α-cristobalite SiO2(101) with a single-silanol density of 4.9 nm⁻², band of the bend of OH bonded to Si (mixed with the Si-O stretch of OH bonded to Si; motion of the slab's own bonds; one mode per cell) at the reacting site before the step O-H* + Ir(EtCp)(cod) → O-Ir(cod)* + EtCpH (cod = 1,5-cyclooctadiene), 1.6 nm² cell
functional: r²SCAN+rVV10
remark: not checked against measurements
IR intensity per cell with the field normal to the surface: 2.2 km/mol